tetragonal MgAl2SiP4 (I-4) / r2SCAN / net magnetic moment μ 0.0 μB per atom
cubic CaAg2Tl (Fm-3m) / r2SCAN / net magnetic moment μ 0.0 μB per atom
rhombohedral Sc4B3C (R-3m) / r2SCAN / net magnetic moment μ 0.0 μB per atom
trigonal CsTaB6O12 (P-31c) / r²SCAN+rVV10 / net magnetic moment μ 0.0 μB per atom
NaPdH (P4/mmm) / PBEsol / net magnetic moment μ 0.0 μB per atom
hexagonal LiCuAl (P63/mmc) / r2SCAN / net magnetic moment μ 0.0 μB per atom
orthorhombic cesium dibromochloride (CsBr2Cl) (Pmma) / r²SCAN+rVV10 / net magnetic moment μ 0.0 μB per atom
CaGaGe (P63/mmc) / r2SCAN / net magnetic moment μ 0.0 μB per atom
R-Nb2O5 (C2/m) / r²SCAN+rVV10 / net magnetic moment μ 0.0 μB per atom
monoclinic Sr3MgGe2O8 (C2/c) / r2SCAN / net magnetic moment μ 0.0 μB per atom
ScZrF7 (Amm2) / r2SCAN / net magnetic moment μ 0.0 μB per atom
Hg2SeCl2 (I-4m2) / r²SCAN+rVV10 / net magnetic moment μ 0.0 μB per atom
orthorhombic copper germanide (Cu3Ge) (Cmmm) / r2SCAN / net magnetic moment μ 0.0 μB per atom
tetragonal LiTlTe2 (I-42d) / r²SCAN+rVV10 / net magnetic moment μ 0.0 μB per atom
GaTeI (Pnnm) / r²SCAN+D4 / net magnetic moment μ 0.0 μB per atom
rhombohedral Ca2Se (R-3m) / PBE / net magnetic moment μ 0.0 μB per atom
cubic Tl3NbO4 (I-43m) / r2SCAN / net magnetic moment μ 0.0 μB per atom
tetragonal Pd2Cu3Hg4In (P4/mmm) / r2SCAN / net magnetic moment μ 0.0 μB per atom
tetragonal RaMnGaN4 (I-4) / r2SCAN / net magnetic moment μ 0.0 μB per atom
cubic Ir4ZnAl3 (Im-3m) / PBEsol / net magnetic moment μ 0.0 μB per atom
orthorhombic KCu2TaS4 (Ama2) / r2SCAN / net magnetic moment μ 0.0 μB per atom
rhombohedral PtCuB (R3m) / r²SCAN+rVV10 / net magnetic moment μ 0.0 μB per atom
ZnAs2N4 (Fd-3m) / r2SCAN / net magnetic moment μ 0.0 μB per atom
hexagonal AlHf3N2 (P63/mmc) / r2SCAN / net magnetic moment μ 0.0 μB per atom
rhombohedral Ra3SnS4 (R3m) / r²SCAN+rVV10 / net magnetic moment μ 0.0 μB per atom
monoclinic Y3InSb4O16 (P2) / HSE06 / net magnetic moment μ 0.0 μB per atom
tetragonal Hf2ZnH2 (I4/mmm) / r2SCAN / net magnetic moment μ 0.0 μB per atom
trigonal Ga3AsP2 (P3m1) / r2SCAN / net magnetic moment μ 0.0 μB per atom
tetragonal Li3AgCr2O8 (P-4) / r2SCAN / net magnetic moment μ 0.0 μB per atom
orthorhombic CuHgSCl (Pmc21) / r²SCAN+D4 / net magnetic moment μ 0.0 μB per atom
KNaMgTiO4 (I-4) / r2SCAN / net magnetic moment μ 0.0 μB per atom
MgCrMoO4 (Imma) / r²SCAN+U / net magnetic moment μ 0.0 μB per atom